We ran r2SCAN+rVV10 on monoclinic In₂Mg₃Sr [C2/m, no. 12] and found that its total magnetic moment per atom is 0.00 Bohr magnetons per atom.
We ran r2SCAN meta-GGA on monoclinic Bi₃La₈Sb₃ [C2, no. 5] and found that its density is 7.36 g/cc, its decomposition energy (negative if stable) is 21 meV/atom, its crystal binding energy relative to isolated atoms is 4.51 eV atom⁻¹ and its N(EF) is 0.96 per eV per atom.
We ran r2SCAN meta-GGA on monoclinic CoIr₂O₂₄Sr₇Ti₆ [Cm, no. 8] and found that its average volume per atom is 12.0 Å3/atom.
When a (010) slab of orthorhombic HfSi [Cmcm, no. 63] is calculated with r2SCAN meta-GGA, the E_vac − EF is 4.51 eV.
When cubic Pr₂PtZn [Fm3̄m, no. 225] is calculated with r2SCAN meta-GGA, the B0 is 77 GPa.
We ran r2SCAN meta-GGA on monoclinic N₆Sr₅Ti₂ [C2/c, no. 15] and found that its average volume per atom is 18.5 Å3/atom.
When monoclinic Ag₅Al [C2/m, no. 12] is calculated with r2SCAN meta-GGA, the B0 is 107 GPa.
We ran r2SCAN meta-GGA on FeAl7Si8O28 [P1] and found that its shear modulus of elasticity is 84 GPa and its modulus of elasticity is 210 GPa.